Calculations on Co_Ni in YNi4Zn8 (space group C2/m, #12) (1/8 substitution) with HSE06 hybrid DFT yield a density of states within about 0.4 eV of the Fermi level of 0.406 states/eV per atom.
Calculations on Zn_Al in TaIrAl2 (space group P4/mmm, #123) (1/16 substitution) with DFT-LDA yield a density of states within about 0.4 eV of the Fermi level of 0.261 states/eV per atom.
With vdW-DF-cx, we obtain for V_Pt^{×} (site 1 of 3) in Sr2Pt4Zn3Ga (space group P-4m2, #115) (cell size N_atoms = 30) a density of states within about 0.4 eV of the Fermi level of 0.361 states/eV per atom.
With DFT (PBEsol), we obtain for Ni2Cu3Al2In3 (space group Cm, #8) a density of states within about 0.4 eV of the Fermi level of 0.319 states/eV per atom and an energy of mixing from Ni2Cu3Al5 and Ni2Cu3In5 in the Cm structure of 27.10 meV/atom.